Simulation summary

| crystal | space group | case | method | result | measured |
|---|---|---|---|---|---|
| AlBPSb | P3m1 | - | hybrid DFT (HSE06) | lattice parameter a 3.754 Å; cell parameter along the c axis 6.336 Å; density 4.092 g/cm3; average nearest-neighbour interatomic distance 2.156 Å; mean separation ⟨d⟩ between aluminum and its 4 closest neighbors 2.423 Å | - |
| Sc3HfAl8 | Cm | - | DFT (r2SCAN) | lattice parameter a 9.207 Å; b-axis lattice constant 5.316 Å; cell parameter along the c axis 9.213 Å | - |
| In3GaSe4 | Pm | - | r²SCAN+D3(BJ) | lattice parameter a 6.856 Å; b-axis lattice constant 3.951 Å; cell parameter along the c axis 8.629 Å; density 5.379 g/cm3; average nearest-neighbour interatomic distance 2.569 Å; cell angle beta (conventional cell) 105.4 deg | - |
| VPd14Ga | P4/mmm | - | DFT (r2SCAN) | lattice parameter a 5.520 Å; cell parameter along the c axis 7.714 Å | - |
| y-yttrium pyrosilicate | - | Se_Si defect (site 2 of 2), substitution level 1/8 | hybrid DFT (HSE06) | lattice parameter a 5.028 Å; b-axis lattice constant 8.031 Å; cell parameter along the c axis 7.436 Å; average distance from the dopant site to its 4 nearest neighbors 1.997 Å; relative change in mean atomic volume 0.232 % | - |
| 1T-zirconium ditelluride | - | Fe_Zr defect, substitution level 1/9 | r²SCAN+rVV10 | lattice parameter a 3.972 Å; cell parameter along the c axis 6.713 Å; average distance from the dopant site to its 6 nearest neighbors 2.808 Å; relative change in mean atomic volume -0.943 % | - |
| HfSn3S5Se3 | Pm | Al substituting for Sn (site 2 of 3), 1 in 9 | r²SCAN+D3(BJ) | lattice parameter a 8.833 Å; b-axis lattice constant 3.654 Å; cell parameter along the c axis 8.931 Å; average distance from the dopant site to its 6 nearest neighbors 2.504 Å; relative change in mean atomic volume -1.290 % | - |
| HfZr3Zn8 | P3m1 | - | DFT (r2SCAN) | lattice parameter a 5.213 Å; cell parameter along the c axis 8.352 Å | - |
| RbSb2Se4 | P-1 | - | hybrid DFT (HSE06) | lattice parameter a 7.062 Å; b-axis lattice constant 6.937 Å; cell parameter along the c axis 9.721 Å; density 4.694 g/cm3; average nearest-neighbour interatomic distance 2.669 Å; smallest interatomic separation 2.378 Å | - |
| Zr6CoCl15 | Im-3m | - | DFT (r2SCAN) | lattice parameter a 10.25 Å | - |
| Ta4Nb3N7 | P-6m2 | O_N defect (site 3 of 4), 3.57% O doping | DFT (r2SCAN) | lattice parameter a 2.942 Å; cell parameter along the c axis 20.20 Å; average distance from the dopant site to its 6 nearest neighbors 2.254 Å; relative change in mean atomic volume 0.067 % | - |
| Ag2SnSe3 | Imm2 | - | DFT (r2SCAN) | lattice parameter a 4.249 Å; b-axis lattice constant 12.72 Å; cell parameter along the c axis 6.177 Å; density 5.681 g/cm3; average nearest-neighbour interatomic distance 2.577 Å; smallest interatomic separation 2.516 Å | Ag2SnSe3 (cubic): density = 7.02 g/cm³ (synthesized at 6.5 GPa and 1000 C) |
| Ge7Si | P1 | Mn substituting for Si, 1 in 4 | DFT (r2SCAN) | lattice parameter a 4.015 Å; b-axis lattice constant 6.918 Å; cell parameter along the c axis 6.919 Å; average distance from the dopant site to its 4 nearest neighbors 2.458 Å; relative change in mean atomic volume 0.734 % | - |
| NaAu3ZrTe4 | P-43m | - | DFT (r2SCAN) | lattice parameter a 6.549 Å | - |
| γ-Nb4N3 | I4/mmm | C_N defect (site 2 of 2), substitution level 1/15 | DFT (r2SCAN) | lattice parameter a 4.399 Å; cell parameter along the c axis 8.639 Å; average distance from the dopant site to its 6 nearest neighbors 2.168 Å; relative change in mean atomic volume 0.404 % | - |
| Ca2MgAg3Al4 | C222 | Zn_Al defect (site 1 of 3), substitution level 1/12 | DFT-PBEsol | lattice parameter a 5.833 Å; b-axis lattice constant 5.854 Å; cell parameter along the c axis 12.08 Å; average distance from the dopant site to its 8 nearest neighbors 2.786 Å; relative change in mean atomic volume -0.343 % | - |